DFT results

unmodified NiAl (110) surface, ordered monolayer of the phosphonic acid C2H7O3P (R-PO(OH)2 → RPO3H* + ½ H2, R = ethyl), 4.33 × 10¹⁴ molecules/cm², 1 per cell by rev-vdW-DF2 (remark: this kind of calculation missed its lab check) -> monolayer thickness (top atom of the uncoated surface to top atom of the molecules, excluding H) 5.4 angstrom
unmodified nickel (111), ordered monolayer of the phosphonic acid C7H9O3P (R-PO(OH)2 → RPO3H* + ½ H2, R = benzyl), 3.21 × 10¹⁴ molecules/cm², 1 per cell by rev-vdW-DF2 (remark: this kind of calculation missed its lab check) -> monolayer thickness (top atom of the uncoated surface to top atom of the molecules, excluding H) 6.7 angstrom
bare Nb(110), ordered monolayer of the phosphonic acid C4H11O3P (R-PO(OH)2 → RPO3H* + ½ H2, R = butyl), 3.72 molecules per nm², 2 per cell by rev-vdW-DF2 (remark: this kind of calculation missed its lab check) -> monolayer thickness (top atom of the uncoated surface to top atom of the molecules, excluding H) 6.9 angstrom
unmodified platinum (111), ordered monolayer of the carboxylic acid C9H18O2 (R-COOH → RCOO* + ½ H2, R = octyl), 4.28 × 10¹⁴ molecules/cm², 2 per cell by rev-vdW-DF2 (remark: this kind of calculation missed its lab check) -> monolayer thickness (top atom of the uncoated surface to top atom of the molecules, excluding H) 10.9 angstrom
bare rutile GeO2(110), ordered monolayer of the carboxylic acid C7H6O2 (R-COOH → RCOO* + H*, R = phenyl, H* on a surface anion), 3.74 molecules per nm², 2 per cell by rev-vdW-DF2 (remark: this kind of calculation missed its lab check; sensitive to the slab's thickness) -> monolayer thickness (top atom of the uncoated surface to top atom of the molecules, excluding H) 5.4 angstrom
unmodified GaN (10-10) surface, ordered monolayer of the phosphonic acid C12H24F3O3P (R-PO(OH)2 → RPO3H* + H*, R = 12,12,12-trifluorododecyl, H* on a surface anion), 4.06 × 10¹⁴ molecules/cm², 2 per cell by rev-vdW-DF2 (remark: this kind of calculation missed its lab check; protons moved, so the layer isn't quite the equation's product) -> monolayer thickness (top atom of the uncoated surface to top atom of the molecules, excluding H) 15.6 angstrom
unmodified palladium (111), ordered monolayer of the carboxylic acid C9H18O2 (R-COOH → RCOO* + ½ H2, R = octyl), 3.81 × 10¹⁴ molecules/cm², 1 per cell by rev-vdW-DF2 (remark: this kind of calculation missed its lab check; r2SCAN+rVV10's magnetism here may be an artefact) -> monolayer thickness (top atom of the uncoated surface to top atom of the molecules, excluding H) 9.4 angstrom
unmodified copper (110), ordered monolayer of the carboxylic acid C13H26O2 (R-COOH → RCOO* + ½ H2, R = dodecyl), 4.46 × 10¹⁴ molecules/cm², 2 per cell by rev-vdW-DF2 (remark: this kind of calculation missed its lab check) -> monolayer thickness (top atom of the uncoated surface to top atom of the molecules, excluding H) 14.6 angstrom
unmodified cobalt (0001), ordered monolayer of the phosphonic acid C18H39O3P (R-PO(OH)2 → RPO3* + H2, R = octadecyl), 3.17 × 10¹⁴ molecules/cm², 1 per cell by rev-vdW-DF2 (remark: this kind of calculation missed its lab check) -> monolayer thickness (top atom of the uncoated surface to top atom of the molecules, excluding H) 15.1 angstrom
bare Ta(110), ordered monolayer of the phosphonic acid C7H9O3P (R-PO(OH)2 → RPO3H* + ½ H2, R = benzyl), 4.35 molecules per nm², 2 per cell by rev-vdW-DF2 (remark: this kind of calculation missed its lab check) -> monolayer thickness (top atom of the uncoated surface to top atom of the molecules, excluding H) 8.0 angstrom
hydroxylated rutile SnO2(110), with 4.7 terminal OH and 4.7 bridging OH per nm², ordered monolayer of the aminosilane C12H29NSi (O-H* + R-SiMe2(NMe2) → O-SiMe2R* + HNMe2, R = octyl), 2.33 molecules per nm², 1 per cell by rev-vdW-DF2 (remark: this kind of calculation missed its lab check; sensitive to the slab's thickness) -> monolayer thickness (top atom of the uncoated surface to top atom of the molecules, excluding H) 7.1 angstrom
bare wurtzite ZnO(10-10), ordered monolayer of the carboxylic acid C12H24O2 (R-COOH → RCOO* + H*, R = undecyl, H* on a surface anion), 4.47 molecules per nm², 3 per cell by rev-vdW-DF2 (remark: this kind of calculation missed its lab check) -> monolayer thickness (top atom of the uncoated surface to top atom of the molecules, excluding H) 14.4 angstrom